Computed values

ordered AlP0.5Sb0.5 (R3m), +0.5% biaxial strain in the (0001) plane; MACE-MPA-0 (machine-learned potential); energy relative to the unstrained structure 0.502 meV per atom; mean biaxial stress (tension positive) 0.649 GPa
Sb2WO6 (Aea2), +1% biaxial strain in the (010) plane; r²SCAN (remark: doubtful); electron effective mass m* 1.70 m₀
ordered Mg0.2Zn0.8O (I-4m2); SevenNet-0 (machine-learned potential); formation energy -1.70 eV atom⁻¹
RePtS2Te2 (Imm2), -2% biaxial strain in the (100) plane; GGA-PBEsol; lattice constant a 6.956 Å; b-axis lattice constant 7.444 Å; lattice parameter c 10.36 Å; ρ 8.678 g/cm3; average distance from each atom to its closest neighbor 2.453 Å; minimum first-shell coordination distance d_min of Re 2.320 Å
ordered InP0.75As0.25 (R3m); PBE+D3; calculated minimum direct band gap 0.438 eV
ZrWMo2N4 (P2/m), -1.5% uniaxial strain along [010]; LAK; density of states within about 0.2 eV of the Fermi energy 0.454 states/eV per atom
LiAsCr4O8 (I-4m2), +0.5% biaxial strain in the (001) plane; PET-OMat-S (machine-learned potential) (remark: doubtful); energy relative to the unstrained structure 0.393 meV per atom; mean biaxial stress (tension positive) 1.075 GPa
CrNbSe4, sheet; GGA-PBEsol; magnetization M 0.41 μB/atom
TiPd2Cd (P4/mmm); r²SCAN; density of states within about 0.2 eV of the Fermi energy 0.704 states/eV per atom; ⟨v_F⟩ 3.742 10⁵ m/s
InB7P8 (Pmm2), at 1.5 GPa; r²SCAN+D3(BJ); density of states within about 0.4 eV of the Fermi energy 0.077 states/eV per atom
K2MnCoF6 (P4/mmm); PET-OMat-S (machine-learned potential) (remark: not the ground state); cell volume per atom 14.8 A^3/atom
HfSn2GeO8 (Cm); HSEsol; calculated electronic band gap 3.49 eV
HfNbN2 (P-6m2); MACE-MPA-0 (machine-learned potential); elastic stiffness c44 163.3 GPa; VRH Poisson's ratio 0.275; longitudinal acoustic velocity (polycrystalline average) 6.907 km s⁻¹; speed of sound (shear waves, polycrystal) 3.847 km s⁻¹; Debye temperature from elastic constants 571.4 K
SnSi2O6 (C222), at 2 GPa; DFT-LDA; cell volume per atom 15.1 A^3/atom
cubic WO3, +1% biaxial strain in the (110) plane; GGA-PBE; energy relative to the unstrained structure 3.724 meV per atom; mean biaxial stress (tension positive) 4.250 GPa
RuSi2 (Fm-3m); r²SCAN; cell volume per atom 15.0 A^3/atom